SrCaAuAg in Amm2 / PET-OMAD-S (machine-learned potential) / lowest optical phonon at the zone centre (negative if imaginary): 72.46 cm⁻¹
TiZr2Zn3 in P4/mmm / r²SCAN / lattice constant a: 3.239 Å / lattice constant c: 9.883 Å / density: 6.828 g/cm³ / mean distance to the nearest neighbour: 2.787 Å / mean distance from Ti to its 8 nearest neighbours: 2.710 Å
Ti5Zn in P4/mmm / PET-OMAD-S (machine-learned potential) (remark: doubtful: it relaxed to a cell whose proportions differ from the given one's by over 8%) / bulk modulus: 100 GPa
Fe2Co in Cmmm / WC / theoretical band gap: 0.0 eV
Na2GeBrCl3 in Amm2 / HISS / volume: 26 Å³ per atom
HgZnS2 in Pna21, -1% biaxial strain in the (001) plane / HSE06 / lowest optical phonon at the zone centre (negative if imaginary): 33.18 cm⁻¹
YScAlN3 in P3m1, -1% uniaxial strain along [0001] / PBEsol (remark: doubtful: the gap is so narrow that the bands may be inverted) / mean electron mass: 0.27 electron masses
TiNiSi in P4/nmm, on the lattice of ZrNiSi / LDA / density of states within about 0.2 eV of the Fermi level: 0.608 states/eV per atom